Calculated properties

Within PET-OMat-S (machine-learned potential), CoCuAs (P4/nmm) is found to have an E_f of -0.11 eV per atom.
OsGaO4 (P21/c) (+1% biaxial strain in the (100) plane, other dimensions held) was studied in v2-sregTM, where its electronic DOS in a window of about ±0.4 eV centered on the Fermi energy equals 0.553 states/eV per atom.